Within MS2, rhombohedral Ag3Rb2FrSb2 [R-3m] is found to have a reciprocal of the direction-averaged inverse hole effective mass of 0.622 mₑ. BePb2SSe2 [P-3m1] was studied in DFT (PBEsol), where its density of states N(E) averaged over approximately EF ± 0.2 eV equals 0.077 states/eV per atom, its C11 equals 61.49 GPa, its C12 equals 65.61 GPa, its C13 equals 55.44 GPa, its C33 equals 116.1 GPa and its C44 equals 33.14 GPa. Within DFT (PBEsol), trigonal Ti6CO2 [P-31m] is found to have a formation energy of -1.52 eV per atom. orthorhombic Zn2Fe2OTe3 [C222] was studied in HISS (remark: doubtful: it relaxed to a cell whose proportions differ from the given one's by over 8%), where its V/N equals 23.7 Å^3/atom. cubic In2NiPd [Fm-3m] was studied in hybrid DFT (HSE06), where its density of states N(E) averaged over approximately EF ± 0.2 eV equals 0.285 states/eV per atom and its ⟨vF⟩ equals 12.13 10⁵ m/s. orthorhombic Al3CoFe5Si3 [Imm2] was studied in DFT (r2SCAN), where its V/N equals 10.7 Å^3/atom. Within PET-OMat-S+D3(BJ) (machine-learned potential), triclinic NbTe2Br2 [P-1] ((001) in-plane biaxial strain of +3%) is found to have a minimum optical phonon frequency ω_min at the Γ point (imaginary modes negative) of 58.40 cm^-1. tetragonal MoWZr [I4mm] was studied in MACE-MPA-0 (machine-learned potential), where its bulk elastic modulus equals 208 GPa. Within DFT (PBEsol), Rb3AuCl2 [I4/mmm] (remark: without LO-TO splitting) is found to have a highest Γ-point phonon frequency of 124 cm^-1. Within DFT (PBEsol), cubic SnBaNaK [F-43m] is found to have a V/N of 34.4 Å^3/atom. Within r2SCAN+D3(BJ), monoclinic Hf2S3Se [C2/m] is found to have a ⟨dNN⟩ (Hf site, 6-fold coordination) of 2.573 Å. Within Tersoff (force field), rhombohedral GeSi3 [R-3] (uniaxial strain ε = -0.5% along [0001]) is found to have a V/N of 18.9 Å^3/atom. Within hybrid DFT (HSE06), rhombohedral In2Al2As3Bi [R3m] is found to have a V/N of 27.7 Å^3/atom. L12 Pd3Fe was studied in DFT (r2SCAN) (remark: without LO-TO splitting), where its highest Γ-point phonon frequency equals 218 cm^-1. Ga5BP6 [Pmm2] was studied in GFN1-xTB (tight binding) (remark: without LO-TO splitting), where its highest Γ-point phonon frequency equals 565 cm^-1. tetragonal MoTiCN [I-4m2] was studied in vdW-DF3-opt1, where its density of states N(E) averaged over approximately EF ± 0.2 eV equals 0.573 states/eV per atom. Within PET-OMat-S (machine-learned potential), inverse Heusler CoMn2Si [F-43m] is found to have a V/N of 11.1 Å^3/atom. rhombohedral magnesium carbodiimide [R-3m] ((0001) in-plane biaxial strain of +1%) was studied in DFT (LDA), where its ΔE vs. the undeformed cell equals 1.208 meV atom⁻¹ and its mean in-plane stress σ∥ (positive = tensile) equals 1.792 GPa. Within DFT (r2SCAN), trigonal Mg3Hg3Se5Te [P3m1] is found to have an electron band mass of 0.06 mₑ. rhombohedral Cd5SSeTe3 [R3m] was studied in DFT (r2SCAN), where its formation energy equals -0.62 eV per atom. cinnabar (HgS) [P3221] was studied in DFT (r2SCAN), where its calculated density equals 7.602 g/cm^3, its mean distance to the closest neighbouring atom equals 2.381 Å and its c lattice constant equals 9.647 Å. Measurements on HgS (P3221) find a density of 8.1 g/cm³ (trigonal, red, 293 K) and a = 4.15, c = 9.51 Å (cinnabar). tetragonal Ga3YN4 [I-42m] was studied in hybrid DFT (HSE06), where its V/N equals 12.8 Å^3/atom. Within r2SCANh, rhombohedral diindium trisulfide [R-3c] ((11-20) plane strained biaxially by -3%, remaining dimensions unchanged) is found to have a calculated Eg (direct) of 2.341 eV. Experiment gives unstrained In2S3 (β, tetragonal, spinel type, I41/amd) a smallest direct gap of 2.03 eV. Cs3Au2Br [Immm] (at 2 GPa) was studied in vdW-DF3-opt2 (remark: without LO-TO splitting), where its highest Γ-point phonon frequency equals 110 cm^-1.